Simulation summary

| formula | symmetry | case | theory | remark | result |
|---|---|---|---|---|---|
| CdAlAsTe | R3m | - | r2SCAN meta-GGA | - | average volume per atom 28.2 Å3/atom |
| rhombohedral Hg2Pb2S3Se | R3m | - | MACE-MPA-0+D3(BJ) (machine-learned potential) | without LO-TO splitting | highest-frequency Γ mode without LO–TO splitting 232 cm^-1 |
| tetragonal CoRh5 | P4/mmm | - | MACE-MPA-0 (machine-learned potential) | - | formation energy from the elements 0.03 eV/atom |
| tetragonal SnNi3Pt4 | I4/mmm | no spin | optPBE-vdW | doubtful: it includes the strain energy of another functional's geometry | total energy relative to the FM-initialised calculation 20.36 meV per Ni atom |